Simulation summary

monoclinic W4S7Te (space group Cm, #8), two-dimensional (2D) nanosheet, 2 ML by HSE06@PBE (remark: doubtful) → E_vac − E_CBM 4.3 eV
monoclinic BaNCSCl (space group P2_1/m, #11) by revPBE (remark: doubtful: it includes the strain energy of another functional's geometry) → heat of formation -1.1 eV atom⁻¹
orthorhombic Sn3Si2CGe4 (space group Imm2, #44), (100) facet, 8.0 Å thick by PBEsol → surface energy γ 0.9 J/m²
rhombohedral NiFe (space group R-3m, #166), (11-20) facet, 7.4 Å thick by PET-OMat-S (machine-learned potential) → surface energy γ 2.3 J/m²